{"compound": "InKClF3", "space_group": "Cmcm", "method": "HSE06", "calculated band gap [eV]": 5.7}
{"compound": "LiBi2Te4", "space_group": "R-3m", "method": "r2SCAN", "calculated band gap [eV]": 0.0}